We ran WC on monoclinic O12Si2Y5 in C2/m and found that its calculated E_gap is 0.00 eV.
When tetragonal F5K2NaOTi in I4mm is calculated with r²SCANh, the calculated E_gap is 5.64 eV.
We ran PBEsol on hexagonal Cu4Sc3Si2 in P-62m and found that its calculated E_gap is 0.00 eV.
When orthorhombic N3Cl (chlorine azide) in Cmc21 (under 8 GPa) is calculated with QSGW, the calculated E_gap is 5.55 eV.
We ran PBEsol+DMFT on rhombohedral IrRh in R-3m and found that its calculated E_gap is 0.00 eV.
We ran DD-RSH-CAM on trigonal ordered Ga0.5Al0.5As in P3m1 (under biaxial strain of +0.5% in the (0001) plane) and found that its calculated E_gap is 1.54 eV.
When tetragonal As4BeMgPb2 in I-4 is calculated with HSE06, the calculated E_gap is 0.38 eV.
When tetragonal ordered Si0.5Ge0.5 in P-4m2 (uniaxial [100] strain of +2%) is calculated with HSE12s, the calculated E_gap is 0.76 eV. In the lab, Si0.5Ge0.5 (alloy, amorphous) shows an optical gap of 1.45 eV (film, hydrogenated a-Si,Ge:H, about 50 at.% Ge, glow discharge, Tauc plot).
We ran HSE06 on monoclinic Bi2CdSe2Te2 in C2 and found that its calculated E_gap is 0.55 eV.
When cubic Ag3Se4V in P-43m is calculated with PBEsol, the calculated E_gap is 0.62 eV.
We ran r²SCAN on hexagonal N5Ta4W in P-6m2 and found that its calculated E_gap is 0.00 eV.
When tetragonal BeCdTe4Zn2 in P-42m is calculated with GW (G₀W₀@PBE), the calculated E_gap is 2.27 eV.
When orthorhombic IrMo2Pd5 in Amm2 ([100]–[001] shear strain: +1.12%) is calculated with PBEsol, the calculated E_gap is 0.00 eV.
We ran HSEsol on hexagonal C2GeMo4Zn in P-6m2 and found that its calculated E_gap is 0.00 eV.
We ran rVV10 on rhombohedral MgSc2Te4 in R-3m and found that its calculated E_gap is 0.92 eV.
We ran PBEsol on rhombohedral ordered Hg0.25Zn0.75Te in R3m and found that its calculated E_gap is 0.36 eV.
When rhombohedral AuCNS in R3m is calculated with HSE06, the calculated E_gap is 2.02 eV.
When orthorhombic AlGa2Mn6V3 in Immm is calculated with PBEsol+DMFT, the calculated E_gap is 0.00 eV.
When monoclinic ordered SbSeBr0.75Cl0.25 in Cm is calculated with r²SCAN+D3(BJ), the calculated E_gap is 1.09 eV.
We ran GW (G₀W₀@HSE06) on trigonal CrSe4Te2W2 in P3m1 (uniaxial [0001] strain of -3.6%) (remark: not the ground state; doubtful: the differences between the cells may be largely numerical noise or rounding) and found that its calculated E_gap is 0.96 eV.
We ran HSE06 on tetragonal Au3MgMo2 in P4/mmm and found that its calculated E_gap is 0.00 eV.
We ran LDA on monoclinic ordered Hg0.5Zn0.5Te in Cm (remark: doubtful: the gap is so narrow that the bands may be crossed or inverted) and found that its calculated E_gap is 0.09 eV.
We ran LDA on tetragonal AlBTi2Zr in P4/mmm and found that its calculated E_gap is 0.00 eV.
When Ca3MgN in Pm-3m is calculated with PBEsol, the calculated E_gap is 0.00 eV.